At the vdW-DF3-opt2 level, the monoclinic Sc4BBrCl4(010) surface (space group C2/m) (5.3 Å thin film) (remark: doubtful: it includes the strain energy of another functional's geometry) shows a surface formation energy of 1.10 J/m².

According to optB88-vdW, ScPtPdIn (space group F-43m) has a mean density of states in a window of roughly ±0.4 eV centred on E_F of 0.503 states/eV per atom.

At the r2SCAN+D3(BJ) level, the rhombohedral Al2InB2As5(11-20) surface (space group R3m) (7.6 Å thin film) shows a surface formation energy of 0.61 J/m².

According to r²SCAN, a neutral native Sn interstitial in hexagonal Sn2CoMg6 (space group P-62m) (27-atom supercell, elemental reference states) (remark: doubtful: it includes the strain energy of another functional's geometry) has a formation energy of 0.73 eV.

According to r²SCAN, Fe substituting for V in D022 VPd3 (space group I4/mmm) (1 in 8) (remark: doubtful) has a total magnetic moment per cell of 12.23 μB.

At the r2SCAN+rVV10+SOC level, the (100) surface of BaCrO4 (space group Pnma) (9.0 Å film) shows a VBM depth below vacuum of 5.97 eV.

According to AM05, the monoclinic Pd2AsTe(010) surface (space group P21/c) (6.4 Å thin film) has a mean density of states in a window of roughly ±0.2 eV centred on E_F of 0.604 states/eV per atom.

According to GGA-PBEsol, cubic W2Nb (space group Fd-3m) has a mean density of states in a window of roughly ±0.4 eV centred on E_F of 1.017 states/eV per atom.

According to HSE, the tetragonal MoNb5(110) surface (space group P4/mmm) (4.6 Å thin film) (remark: doubtful: it includes the strain energy of another functional's geometry) has a surface formation energy of 2.47 J/m².

According to r²SCAN, the rhombohedral HgMgI2(11-20) surface (space group R-3m) (12.3 Å thin film) has an electron affinity of 3.25 eV.

At the BEEF-vdW level, the tetragonal Pd2Ti(001) surface (space group I4/mmm) (8.6 Å thin film) shows a work function Φ of 4.89 eV.

According to PBEsol+DMFT, a thin film exposing the (100) face of NiYSiN (approximately 7 Å thick, indexed in the ordered unit cell, with Fe on the outermost Ni sites) has a theoretical E_gap of 0.00 eV.

At the SevenNet-0 (machine-learned potential) level, P substituting for S in trigonal PtTiSTe3 (space group P3m1) (1 in every 4 substituted) (remark: doubtful: it includes the strain energy of another functional's geometry) shows a substitution energy E_sub of 1.23 eV.

According to HISS, Sn2Ge3Te5 (space group Cm) has a theoretical E_gap of 0.56 eV.

According to r2SCAN+rVV10, a two-dimensional crystal of AlNaP2Se6 has a VBM depth below vacuum of 6.44 eV.

According to GGA-PBEsol, Zr substituting for Nb in Sr2AlNbO6 (space group Fm-3m) (1 in 4) has a substitution energy E_sub of 0.77 eV.

According to DFT-LDA, Ge substituting for In in InGa5S6 (space group P3m1) (1 in 4) (remark: doubtful: the moment doesn't fit the electron count, so bands are partly filled on this k-mesh) has a total magnetic moment per cell of 0.555 μB and a maximum local spin moment of 0.166 μB.

At the r²SCAN level, triclinic HfBi2SrS4O2 (space group P1) shows a volume per atom of 23.9 Å3/atom.

At the HSE06+D3 level, monoclinic InCl3 (indium(III) chloride) (space group C2/m) shows a volume per atom of 27.7 Å3/atom.

At the r²SCAN level, a neutral Sc antisite on the Pt site (site 2 of 2) in tetragonal ZnPt2Sc (space group I-4m2) (36-site supercell) shows a mean density of states in a window of roughly ±0.4 eV centred on E_F of 0.336 states/eV per atom.

According to GGA-PBEsol, a (010)-oriented surface of orthorhombic AgAlS2 (silver aluminum sulfide) (space group Pna21) (11.8 Å thin film) has an electron affinity of 4.07 eV.

According to DD-PBE0, a neutral Cd vacancy in orthorhombic Cd2MgSe3 (space group Imm2) (30-site supercell) (remark: doubtful) has a total magnetic moment per cell of 2 μB.

At the BLYP level, a thin film exposing the (001) face of Bi2GaIn6 (~8 Å thick, indexed on the ordered crystal's axes) shows a theoretical E_gap of 0.00 eV.

At the GGA-PBEsol level, rhombohedral Bi2SrLi4 (space group R-3m) shows an a of 4.773 Å, a c-axis length of 25.37 Å, a ρ of 5.308 g/cc, an average nearest-neighbor distance of 2.900 Å and a shortest interatomic contact of 2.776 Å.

According to GGA-PBEsol, triclinic Li4Si2Se3S3 (space group P1) has a directional harmonic mean hole mass ⟨1/m_h*⟩⁻¹ of 0.893 m_e, a Voigt–Reuss–Hill shear modulus of 13.23 GPa, a Young's modulus E in the Hill approximation of 35.26 GPa, a highest phonon frequency at q = 0 for the cell used in the calculation of 552.1 1/cm, a mixing enthalpy with respect to Cmc21 Li2SiS3 and Cmc21 Li2SiSe3 of 5.079 meV per atom and a Poisson's ratio (Hill) of 0.333.

According to r²SCAN, the (010) surface of TaNbAsP (space group Cm) (5.1 Å film) has a work function Φ of 4.61 eV.

According to HSE06+D3(BJ), I substituting for Se in 2H-TaSe2 (space group P63/mmc) (1 in 16) (remark: doubtful: the cells may differ in a second way, such as a distortion that only some of them made, so their differences needn't come from the stated change) has a mean density of states in a window of roughly ±0.4 eV centred on E_F of 0.378 states/eV per atom.

At the DFT-LDA level, stannite copper zinc germanium sulfide (space group I-42m) shows a theoretical largest energy gap near the Fermi level of 0.372 eV and a theoretical energy gap between occupied and unoccupied states of 0.372 eV. When it is measured, the band gap is 2.25 eV (stannite, 300 K, direct).

At the r²SCAN level, the triclinic Ni6Ir2Mn(001) surface (space group P-1) (16.2 Å thin film) (remark: not the ground state) shows a net magnetization of 0.99 μB/atom.

According to HSE, triclinic Cr3HfC2N2 (space group P-1) has a volume per atom of 9.1 Å3/atom.

According to HSE, monoclinic Zn4Cd2SSe5 (space group Cm) has an average distance d_avg from Se to the 4 nearest atoms of 2.521 Å.

According to r²SCAN, Br substituting for N in WC-type molybdenum mononitride (doped with 3.7% bromine) has a mean density of states in a window of roughly ±0.4 eV centred on E_F of 0.571 states/eV per atom.